Calculated properties

Ba(ClO4)2 (Fddd) by r2SCAN+rVV10 => bulk modulus 46 GPa
In5PbSb3Te (#1) by r2SCAN+rVV10 => bulk modulus 41 GPa
Ti5SiSb2 (I4/mcm) by r²SCAN => bulk modulus 131 GPa
Cs2Li2TiO4 (#2) by r²SCAN => bulk modulus 40 GPa
LaHTe (#187) by r²SCAN => bulk modulus 64 GPa
Sc3ZrO (R3m) by r²SCAN => bulk modulus 86 GPa
AgInSnS4 (#74) by r2SCAN+rVV10 => bulk modulus 74 GPa
KTb2CuTe4 (#63) by r²SCAN => bulk modulus 38 GPa